First-principles data

PdCl5 (P-1); r2SCAN+rVV10; electron mass (at 6° from [1−10]) 1.6 m_e; electron mass (at 17° from c) 3.1 m_e; electron mass (at 33° from [111]) 4.8 m_e
K3Nb3O6(BO3)2 (P31m); r2SCAN meta-GGA; electron mass (in the ab plane) 1.1 m_e; electron mass (along c) 0.48 m_e
BaCo2P2 (#154); r2SCAN meta-GGA; electron mass (in the ab plane) 1.2 m_e; electron mass (along c) 0.61 m_e
Fr2Cu3ZrF12 (#166); r2SCAN meta-GGA; electron mass (in the ab plane) 2.4 m_e